{"formula": "gas-phase protolysis Pt(CH3)2(cod) + HN(CH3)2 → Pt(N(CH3)2)(CH3)(cod) + CH4", "case": "cod: 1,5-cyclooctadiene", "xc": "ωB97X-D3(BJ)", "Pt–C interatomic distance for the bond that reacts in the first reactant [Å]": 2.06, "Mayer bond order of the reacting Pt-C bond in the first reactant": 0.93, "Hirshfeld partial charge on the Pt atom of the first reactant [e]": 0.36, "H–N bond length (reacting bond, second reactant) [Å]": 1.01, "Mayer bond order of the reacting H-N bond in the second reactant": 0.98}
{"formula": "gas-phase protolysis Pt(CH3)3Cp + HI → Pt(CH3)2CpI + CH4", "xc": "ωB97X-D3(BJ)", "Pt–C interatomic distance for the bond that reacts in the first reactant [Å]": 2.05, "Mayer bond order of the reacting Pt-C bond in the first reactant": 0.94, "Hirshfeld partial charge on the Pt atom of the first reactant [e]": 0.49, "H–I bond length (reacting bond, second reactant) [Å]": 1.61, "Mayer bond order of the reacting H-I bond in the second reactant": 0.99}
{"formula": "reactant complex of the gas-phase protolysis Pt(CH3)2Cp(OH) + H2O → Pt(CH3)Cp(OH)2 + CH4", "case": "2S+1 = 1", "xc": "ωB97X-D3(BJ)", "scissile Pt–C bond distance [Å]": 2.05, "Mayer bond order for the platinum–carbon bond that undergoes cleavage in the reaction": 0.92, "scissile H–O bond distance [Å]": 0.99, "Mayer bond order for the hydrogen–oxygen bond that undergoes cleavage in the reaction": 0.96, "Pt-O bond distance (bond that forms during the reaction) [Å]": 3.67, "Mayer bond order of the new Pt–O bond made by the reaction": 0.03}
{"formula": "the reactant complex of the gas-phase ligand exchange PtH(CH3)(CO)2 + BH3 → PtH2(CO)2 + BH2CH3", "case": "singlet", "xc": "ωB97X-D3(BJ)", "scissile Pt–C bond distance [Å]": 2.08, "Mayer bond order for the platinum–carbon bond that undergoes cleavage in the reaction": 0.91, "scissile B–H bond distance [Å]": 1.29, "Mayer bond order for the boron–hydrogen bond that undergoes cleavage in the reaction": 0.64, "Pt-H bond distance (bond that forms during the reaction) [Å]": 1.89, "Mayer bond order of the new Pt–H bond made by the reaction": 0.29}
{"formula": "transition state of the gas-phase protolysis Pt(CH3O)(CH3)(cod) + CH3OH → Pt(CH3O)2(cod) + CH4", "case": "singlet path; cod: 1,5-cyclooctadiene", "xc": "ωB97X-D3(BJ)", "length of the breaking Pt–C bond [Å]": 2.44, "Pt-C Mayer bond order (breaking bond)": 0.47, "length of the breaking H–O bond [Å]": 1.25, "H-O Mayer bond order (breaking bond)": 0.40, "length of the developing platinum–oxygen bond [Å]": 2.26, "Mayer bond order of the incipient Pt···O bond": 0.30}
{"formula": "gas-phase ligand transfer PtH(CH3)(1,5-cod) + BH3 → PtH2(1,5-cod) + BH2CH3", "case": "cod: 1,5-cyclooctadiene", "xc": "ωB97X-D3(BJ)", "Pt–C interatomic distance for the bond that reacts in the first reactant [Å]": 2.06, "Mayer bond order of the reacting Pt-C bond in the first reactant": 0.91, "Hirshfeld partial charge on the Pt atom of the first reactant [e]": 0.27, "B–H bond length (reacting bond, second reactant) [Å]": 1.20, "Mayer bond order of the reacting B-H bond in the second reactant": 0.98, "Hirshfeld charge of the boron atom in the second reactant [e]": 0.18}
{"formula": "gas-phase protonolysis TS for Pt(CH2CHCH2)2 + CH3CH2OH → Pt(CH2CHCH2)(CH3CH2O) + CH3CHCH2", "case": "S = 0 pathway", "xc": "ωB97X-D3(BJ)", "length of the breaking Pt–C bond [Å]": 2.21, "Pt-C Mayer bond order (breaking bond)": 0.76, "length of the breaking H–O bond [Å]": 1.26, "H-O Mayer bond order (breaking bond)": 0.37, "length of the developing platinum–oxygen bond [Å]": 2.05, "Mayer bond order of the incipient Pt···O bond": 0.46}
{"formula": "gas-phase insertion Pt(CH3)3Cp + SiHCl → Pt(SiHClCH3)(CH3)2Cp", "xc": "ωB97X-D3(BJ)", "distance in the product between the formerly bonded Pt and C atoms [Å]": 3.44, "Mayer bond index for the cleaved Pt-C bond in the product": 0.00, "length of the newly formed Pt–Si bond in the product [Å]": 2.27, "Mayer bond order (MBO) of the newly formed Pt–Si bond in the product": 0.91, "length of the newly formed Si–C bond in the product [Å]": 1.86, "Mayer bond order (MBO) of the newly formed Si–C bond in the product": 1.13}